{"compound": "(Nd, Al) co-substituted perovskite CaTiO3 (4 Nd on Ca sites and 4 Al on Ti sites per 8 formula units)", "system": "one quasi-random cell, stress-free, space group P1", "method": "r²SCAN+rVV10", "remark": "not checked against measurements", "mean bond length of Al [Å]": 1.907, "shortest bond of Al [Å]": 1.875, "effective coordination number of Al": 6, "largest displacement of Al from its ideal site [Å]": 0.04, "largest displacement of O from its ideal site [Å]": 0.52}